Crystal & Symmetry & System & Theory & Remark & Result \\
\hline
Ta5 W3 & P4/mmm, #123 & Pb_Ta defect (site 3 of 3), 1 in 20 & HSE06 hybrid DFT & - & density of states within about 0.4 eV of the Fermi level 0.695 states/eV per atom \\
Ag4 Te4 Ti1 & I4̄2m, #121 & - & GAM & - & onset of strong absorption (10 per μm) 1.450 eV; reflectance at 589 nm 35.00 %; refractive index at 589 nm 3.263; extinction coefficient at 589 nm 1.381; refractive index at 193 nm 1.523; extinction coefficient at 193 nm 1.817 \\
As1 Co1 Ni1 & P6̄2m, #189 & Ni_As⁰ defect (next to 3 Co and 6 Ni), 27-atom cell, from the pure elements & r2SCAN meta-GGA & doubtful & defect formation energy 1.40 eV \\
Hf1 Mg1 Zn2 & P4/mmm, #123 & - & r2SCAN meta-GGA & - & lattice constant a 4.483 Å; lattice constant c 3.438 Å; density 8.014 g/cm³; mean distance to the nearest neighbour 2.825 Å; mean distance from Zn to its 14 nearest neighbours 3.011 Å \\
Li1 Se8 Sn7 & Fmmm, #69 & close pair & DFT (PBEsol) & doubtful: the k-mesh, or the interpolation on it, may be too coarse & interaction energy of the pair (negative for attraction) 0.206 eV \\
Fe4IrAl5 & P4/mmm & (110) surface, 6.1 Å film & HSE06 hybrid DFT & doubtful & work function 4.67 eV \\
Al4 As1 Bi1 P1 Sb1 & Pm, #6 & - & PET-OMAD-S (machine-learned potential) & - & volume 25.7 Å³/atom \\
At2 Br1 & C2, #5 & - & r2SCAN+D3(BJ) & - & energy of formation -0.45 eV/atom \\
monoclinic aluminum niobate(1 1 0) slab & C2/m, #12 & 7.2 Å film & r2SCAN meta-GGA & - & calculated band gap 4.16 eV \\
N2 Si1 Sn1 Ti4 & P6̄m2, #187 & Cl_N defect, 1 in 8 & r2SCAN-L & - & density of states within about 0.4 eV of the Fermi level 0.660 states/eV per atom \\
Ag2 As1 In1 Se4 & Aem2, #39 & - & PET-MAD-S 1.6 (machine-learned potential) & - & volume 27.6 Å³/atom \\
As1 Ti2 & Pnma, #62 & Sn_As defect, 1 in 8 & DFT (PBEsol) & - & substitution energy 2.17 eV \\
MgMoN2 & P63/mmc & Te substituting for Mo, 1 in 8 & r2SCAN meta-GGA & - & substitution energy 8.47 eV \\
Al2 Cu1 Sc3 & P4/mmm, #123 & - & HSE06 hybrid DFT & - & density of states within about 0.4 eV of the Fermi level 0.442 states/eV per atom; shear modulus (Hill average) 52.59 GPa; Young's modulus (Hill average) 130.5 GPa; elastic constant C11 134.0 GPa; elastic constant C12 47.58 GPa; elastic constant C13 69.90 GPa \\
Ge3 Se4 Sn3 Te2 & Cm, #8 & - & PET-OMat-S (machine-learned potential) & - & shear modulus (Hill average) 15.89 GPa; Young's modulus (Hill average) 40.53 GPa; Poisson's ratio (Hill average) 0.275; longitudinal speed of sound in a polycrystal 3.002 km/s; transverse speed of sound in a polycrystal 1.672 km/s; elastic Debye temperature 182.8 K \\
Ca1 Co1 P2 Rh1(1 0 0) slab & I4̄m2, #119 & 7.8 Å film & HSE06 hybrid DFT & doubtful & work function 4.16 eV \\
Al1 Nb1 Ti1 W1(1 1 0) slab & F4̄3m, #216 & 9.0 Å film & DFT (PBEsol) & - & work function 4.55 eV \\
Cu1 Ge2 Hf2 & C2/m, #12 & - & DFT (PBEsol) & - & density of states within about 0.2 eV of the Fermi level 0.410 states/eV per atom; shear modulus (Hill average) 78.36 GPa; Young's modulus (Hill average) 200.4 GPa; Poisson's ratio (Hill average) 0.279; longitudinal speed of sound in a polycrystal 4.724 km/s; transverse speed of sound in a polycrystal 2.616 km/s \\
Ge1 Ni1 Pd5 Si2(0 1 0) slab & Amm2, #38 & 11.3 Å film & r2SCAN+rVV10 & - & surface energy 1.83 J/m2 \\
Mo1 Nb3 S7 Se1 & R3m, #160 & V_Nb⁰ defect (site 3 of 3), 36-atom cell & HSE06 hybrid DFT & - & density of states within about 0.4 eV of the Fermi level 0.402 states/eV per atom \\
A15 V3Pd & Pm-3n & Ti substituting for Pd, 1 in 8 & r2SCAN meta-GGA & - & substitution energy 0.23 eV \\
N1 O1 Zr3(0001) slab & R3̄, #148 & 10.4 Å film & r2SCAN meta-GGA & - & work function 4.20 eV \\
La3Y2Sn3 & P63/mcm & neutral Y vacancy, 32-atom cell, from the pure elements & HSE06 hybrid DFT & doubtful: it includes the strain energy of another functional's geometry & defect formation energy 2.03 eV \\
HfZrNbVN4 & P1 & - & SOGGA & - & volume 10.6 Å³/atom \\